Ga2 Hf3 Ni4 Sb2 Zr1 (C2, no. 5), [001] axis strained uniaxially by +2.4% / r2SCAN meta-GGA / strain energy per atom: 6.535 meV per atom / σ (uniaxial, tension positive): 4.923 GPa
C3 Hf1 Ta2 V1 (R3m, no. 160), -2% biaxial strain parallel to (0001) / MACE-MPA-0 (machine-learned potential) / strain energy per atom: 16.86 meV per atom / ⟨σ$_{∥}$⟩ (tension positive): -11.50 GPa
Al11 Ti5 (P4mm, no. 99), [110] axis strained uniaxially by +1.2% / MACE-MPA-0 (machine-learned potential) / strain energy per atom: 1.455 meV per atom / σ (uniaxial, tension positive): 2.431 GPa
In7 Te10 (R32, no. 155), -0.75% biaxial strain parallel to (0001) / MACE-MPA-0 (machine-learned potential) / strain energy per atom: 0.348 meV per atom / ⟨σ$_{∥}$⟩ (tension positive): -0.191 GPa
Ag4Cu3Al (I4/mmm), +2.4% uniaxial strain along [001] / EAM (force field) / strain energy per atom: 1.499 meV per atom / σ (uniaxial, tension positive): 1.362 GPa
HgPb3Se2Te2 (Cmmm), -1.2% biaxial strain in the (010) plane / GFN1-xTB (tight binding) / strain energy per atom: 6.370 meV per atom / ⟨σ$_{∥}$⟩ (tension positive): -3.205 GPa
Al1 Ga3 S1 Se3 (P3m1, no. 156), -1.5% biaxial strain parallel to (0001) / rev-vdW-DF2 / strain energy per atom: 4.372 meV per atom / ⟨σ$_{∥}$⟩ (tension positive): -1.818 GPa
B20 cobalt monogermanide, +1.5% biaxial strain parallel to (111) / PET-OMat-S (machine-learned potential) / strain energy per atom: 4.764 meV per atom / ⟨σ$_{∥}$⟩ (tension positive): 3.996 GPa
Ni1 V3 (Pm-3n, no. 223), -3% strain along [111], no Poisson relaxation / MEAM (force field) / strain energy per atom: 8.980 meV per atom / σ (uniaxial, tension positive): -7.453 GPa
sellaite (magnesium difluoride), -3% biaxial strain parallel to (001) / r2SCAN+D3(BJ) / strain energy per atom: 14.45 meV per atom / ⟨σ$_{∥}$⟩ (tension positive): -6.952 GPa
Al3 Fe1 Mn2 (P4/mmm, no. 123), +2% biaxial strain in (001), no Poisson relaxation / DFT (PBEsol) (remark: doubtful) / strain energy per atom: 10.71 meV per atom
YSc3In2N6 (Amm2), -3.6% biaxial strain in the (001) plane, other dimensions held / PET-OMAD-S (machine-learned potential) / strain energy per atom: 46.84 meV per atom / ⟨σ$_{∥}$⟩ (tension positive): -18.90 GPa